First-principles data

Formula	Symmetry	Case	Theory	Remark	Result
AuIrLi	#74	uniaxially strained by -3.6% along [100], zero transverse strain	DFT-PBEsol	doubtful	strain energy per atom 24.98 meV atom⁻¹
AgPd	#156	-1.2% (11-20) biaxial strain	EAM (force field)	-	atomic volume 16 Å3/atom
Ag3Pd	#139	under uniaxial strain of +3% in the [001] direction	EAM (force field)	-	lowest zone-center optical phonon frequency (negative if imaginary) 109.0 cm^-1
MnO8Sr4W	#65	-	PBE+U	-	largest single-site spin moment (m_max) 4.570 μB
Ag2Al3Co	#156	uniaxially strained by -3% along [1-100], zero transverse strain	DFT-PBE	-	net spin moment 0.1 μB per atom
AgAu3S2	#12	-	PBE+D3(BJ)	doubtful: the gap is so narrow that the bands may be inverted	directionally averaged hole effective mass (harmonic mean) 1.303 m_e
ScSbSeTe2	Cm	-	DFT-HSE06	doubtful: the step to a band edge, which was taken from another method's bands, may not hold here	calculated Eg 0.5 eV
CdPb3Te4	#139	-	DFT-PBEsol	-	atomic volume 32 Å3/atom
AsB2P	#115	-	DFT-r2SCAN	-	isotropic shear modulus μ (Hill approximation) 154.3 GPa; VRH-averaged elastic modulus E 348.2 GPa; elastic constant C11 376.9 GPa; elastic constant C12 20.92 GPa; elastic constant C13 71.22 GPa
alpha-Zr	-	-	DFT-r2SCAN	doubtful	mean carrier speed at the Fermi energy 3.504 10⁵ m/s
Mg2PbSiP4	I-4	at 10 GPa	DFT-PBEsol	-	atomic volume 21 Å3/atom
rhombohedral Bi	R-3m	+1.5% uniaxial strain along [1-100]	DFT-PBEsol	-	strain energy per atom 1.157 meV atom⁻¹; stress along the uniaxial loading direction (positive for tension) 0.760 GPa